{"compound": "CaMgIn4S8", "space_group": "R3m", "system": "for T = 600 K", "method": "r2SCAN meta-GGA", "50% quantile of the κL-weighted phonon frequency distribution for a 100 nm grain size [cm-1]": 36, "90% quantile of the κL-weighted phonon frequency distribution for a 100 nm grain size [cm-1]": 123}
{"compound": "Pr2SnS5", "space_group": "Pbam", "system": "for T = 300 K", "method": "r2SCAN meta-GGA", "3rd-order/2nd-order force ratio in percent for thermal displacements with classical statistics": 17, "100 × τ_4ph⁻¹/τ_total⁻¹ for heat-carrying modes": 15, "coherences' conductivity κC as a percentage of total lattice thermal conductivity": 10}
{"compound": "β-BaZn2As2", "space_group": "I4/mmm", "system": "holes", "method": "r2SCAN with spin–orbit coupling", "remark": "The undoped crystal's own electrons and holes change the coefficient by 10 μV/K or more up to 10¹⁹ per cm³ at 300 K, up to 10²⁰ at 600 K and up to 10²⁰ at 900 K, and the second set's often at heavier doping and lower temperature too. Those values, of which some even have their sign reversed, hang on the overlap, and on giving electrons and holes the same relaxation time. r2SCAN can close a real gap. HSE06 gives these bands a gap of 0.27 eV", "Seebeck coefficient α for a doping density of 1e+18/cm³ at 300 K [μV/K]": -3, "Seebeck coefficient α for a doping density of 1e+19/cm³ at 300 K [μV/K]": 83, "Seebeck coefficient α for a doping density of 1e+20/cm³ at 300 K [μV/K]": 61, "Seebeck coefficient α for a doping density of 1e+21/cm³ at 300 K [μV/K]": 44}
{"compound": "BiAlAsO6", "space_group": "P-31c", "system": "conduction-band electrons", "method": "HSE06 with spin–orbit coupling", "Seebeck coefficient α for a doping density of 1e+18/cm³ at 900 K [μV/K]": 9, "Seebeck coefficient α for a doping density of 1e+19/cm³ at 900 K [μV/K]": 9, "Seebeck coefficient α for a doping density of 1e+20/cm³ at 900 K [μV/K]": 8, "Seebeck coefficient α for a doping density of 1e+21/cm³ at 900 K [μV/K]": 1}
{"compound": "LiBaP", "space_group": "P6_3/mmc", "method": "HSE06 with spin–orbit coupling", "Sa (undoped, 900 K) [μV/K]": -271, "intrinsic Seebeck coefficient along the c axis at 900 K [μV/K]": -134}
{"compound": "Sr4BiO7", "space_group": "P21", "system": "at 300 K", "method": "r2SCAN meta-GGA", "50% quantile of the κL-weighted phonon frequency distribution for a 100 nm grain size [cm-1]": 45, "90% quantile of the κL-weighted phonon frequency distribution for a 100 nm grain size [cm-1]": 133}
{"compound": "Zn2(SeO3)F2", "space_group": "Pnma", "system": "for T = 300 K", "method": "r2SCAN meta-GGA", "lattice thermal conductivity along the a axis [W/mK]": 2.9, "lattice contribution to the b-axis thermal conductivity [W/mK]": 4.1, "lattice thermal conductivity along [001] [W/mK]": 2.7}
{"compound": "La3AgSnS7", "space_group": "P6_3", "method": "r2SCAN meta-GGA", "frequency of the highest phonon mode [cm-1]": 400, "highest zone-centre LO frequency [cm-1]": 400, "mean vibrational frequency [cm-1]": 177, "θD (from mean phonon frequency) [K]": 340, "maximum phonon gap [cm-1]": 53, "phonon zero-point energy EZP [meV atom⁻¹]": 33.0}
{"compound": "orthorhombic CaGe2O5", "system": "for T = 300 K", "method": "r2SCAN meta-GGA", "50% quantile of the κL-weighted phonon frequency distribution for a 100 nm grain size [cm-1]": 100, "90% quantile of the κL-weighted phonon frequency distribution for a 100 nm grain size [cm-1]": 274}
{"compound": "CoS", "space_group": "C2/m", "system": "for T = 300 K", "method": "r2SCAN+rVV10", "frequency at 50% cumulative lattice thermal conductivity [cm-1]": 58, "frequency at 90% cumulative lattice thermal conductivity [cm-1]": 118}
{"compound": "SnGeVO6", "space_group": "P42nm", "method": "r2SCAN+U", "magnetic moment per atom [Bohr magnetons per atom]": 0.00}
{"compound": "BiGaTeO6", "space_group": "P312", "method": "r2SCAN meta-GGA", "remark": "signs depend on the cell's orientation", "electro-optic coefficient r22 [pm/V]": 1.67, "electro-optic coefficient r41 [pm/V]": -0.76}
{"compound": "GaVO2", "space_group": "C2/m", "method": "r2SCAN+U", "formation energy [eV atom⁻¹]": -1.89}
{"compound": "TlHgO", "space_group": "C2/m", "system": "at 300 K", "method": "r2SCAN+rVV10", "median group velocity vg of the heat carriers in the most thermally resistive direction [km s⁻¹]": 0.72, "median lifetime of the phonons responsible for heat conduction along the hardest heat-flow direction [ps]": 16}
{"compound": "Ni6O7", "space_group": "P-1", "system": "for T = 300 K", "method": "r2SCAN+U", "frequency at 50% cumulative lattice thermal conductivity [cm-1]": 83, "frequency at 90% cumulative lattice thermal conductivity [cm-1]": 158}
{"compound": "LuNbO4", "space_group": "P2/c", "system": "holes", "method": "r2SCAN with spin–orbit coupling", "Seebeck coefficient α for a doping density of 1e+18/cm³ at 900 K [μV/K]": 827, "Seebeck coefficient α for a doping density of 1e+19/cm³ at 900 K [μV/K]": 629, "Seebeck coefficient α for a doping density of 1e+20/cm³ at 900 K [μV/K]": 432, "Seebeck coefficient α for a doping density of 1e+21/cm³ at 900 K [μV/K]": 244}
{"compound": "Ba3Lu2O6", "space_group": "I4/mmm", "system": "conduction-band electrons", "method": "r2SCAN with spin–orbit coupling", "Seebeck coefficient α for a doping density of 1e+18/cm³ at 900 K [μV/K]": -640, "Seebeck coefficient α for a doping density of 1e+19/cm³ at 900 K [μV/K]": -442, "Seebeck coefficient α for a doping density of 1e+20/cm³ at 900 K [μV/K]": -243, "Seebeck coefficient α for a doping density of 1e+21/cm³ at 900 K [μV/K]": -64}
{"compound": "BaAu2GeS4", "space_group": "I222", "system": "for T = 600 K", "method": "r2SCAN+rVV10", "3rd-order/2nd-order force ratio in percent for thermal displacements with classical statistics": 29, "100 × τ_4ph⁻¹/τ_total⁻¹ for heat-carrying modes": 20, "coherences' conductivity κC as a percentage of total lattice thermal conductivity": 16}
{"compound": "AgAs2", "space_group": "P2_1/c", "method": "r2SCAN with spin–orbit coupling", "remark": "The undoped crystal's own electrons and holes change the coefficient by 10 μV/K or more up to 10¹⁸ per cm³ at 600 K and up to 10¹⁹ at 900 K, and the second set's often at heavier doping and lower temperature too. Those values, of which some even have their sign reversed, hang on the gap, and on giving electrons and holes the same relaxation time. r2SCAN usually makes a gap too narrow. HSE06 gives these bands a gap of 0.95 eV", "intrinsic thermopower along the most conductive direction at 300 K [μV/K]": -79, "intrinsic thermopower along the most conductive direction at 600 K [μV/K]": -153, "intrinsic thermopower along the most conductive direction at 900 K [μV/K]": -155, "thermopower S at 300 K (undoped, direction of second-highest electrical conductivity) [μV/K]": -268, "thermopower S at 600 K (undoped, direction of second-highest electrical conductivity) [μV/K]": -52, "thermopower S at 900 K (undoped, direction of second-highest electrical conductivity) [μV/K]": -5}
{"compound": "rhombohedral In2O3", "system": "for T = 300 K", "method": "r2SCAN meta-GGA", "3rd-order/2nd-order force ratio in percent for thermal displacements with classical statistics": 16, "100 × τ_4ph⁻¹/τ_total⁻¹ for heat-carrying modes": 4, "coherences' conductivity κC as a percentage of total lattice thermal conductivity": 2}
{"compound": "CaMg2Au4", "space_group": "I4/mmm", "method": "r2SCAN meta-GGA", "EPC constant λ": 0.28, "Σλ_ν/λ for the three lowest phonon branches (ν = 1–3) [%]": 31, "superconducting critical temperature Tc [K]": 0.00, "Tc (anisotropic) [K]": 0.00, "electronic specific heat coefficient γ including electron-phonon enhancement [mJ/(K² mol of formula units)]": 6.0, "spin-summed density of states at the Fermi energy [per eV per atom]": 0.29}
{"compound": "CaTiS3", "space_group": "Pnma", "method": "HSE06 with spin–orbit coupling", "thermopower S (undoped, T = 600 K) [μV/K]": -57, "thermopower S (undoped, T = 900 K) [μV/K]": -96}
{"compound": "Ca3In2O6", "space_group": "Pmc2_1", "method": "r2SCAN meta-GGA", "electron Fröhlich parameter αe": 1.80, "polaron binding energy for electrons [meV]": 111, "e⁻ polaron eff. mass [mₑ]": 0.52, "effective longitudinal optical phonon frequency [meV]": 60}
{"compound": "CoAl2Cr3S8", "space_group": "R3m", "method": "r2SCAN meta-GGA", "rms displacement of Co along c at 298 K [angstrom]": 0.079, "298 K rms displacement ⟨u_⊥c²⟩^(1/2) of cobalt atoms [angstrom]": 0.090, "rms displacement of Al along c at 298 K [angstrom]": 0.079, "298 K rms displacement ⟨u_⊥c²⟩^(1/2) of aluminum atoms [angstrom]": 0.082, "rms displacement of Cr along c at 298 K [angstrom]": 0.075, "298 K rms displacement ⟨u_⊥c²⟩^(1/2) of chromium atoms [angstrom]": 0.073}